PBEsol ΔSCF on r2SCAN+rVV10 geometries run on fluorinated m-HfO2(-111) at a coverage of 18.3 F atoms nm⁻², surface Hf atom (bonded to 3 O and 4 F, and to N of the adsorbate; 2.1 Å below the adsorbate-free surface's top heavy atom) beside intact adsorbed NH3, surface coverage 0.76 nm⁻² (remark: its lab check passed, but had no case like this; the surface is metastable, as it has a lower form; its calibration, in a metal, may not carry over; a bond of the surface opens; less sure for a transition metal in a compound) finished: core-level Hf 4f7/2 binding energy (from the vacuum level of the adsorbate-free surface, calibrated to one measured line) = 24.28 eV
RPBE ΔSCF on r2SCAN+rVV10 geometries run on TiN(111) with a complete NH monolayer at the would-be N positions, Hf atom (bonded to 4 Br, and to 3 N of the surface) of intact adsorbed HfBr4, surface coverage 1.08 nm⁻² (remark: its lab check passed, but had no case like this; an idealized termination; its calibration, in a metal, may not carry over; less sure for a transition metal in a compound) finished: core-level Hf 4f7/2 binding energy (from the Fermi level, calibrated to one measured line) = 16.37 eV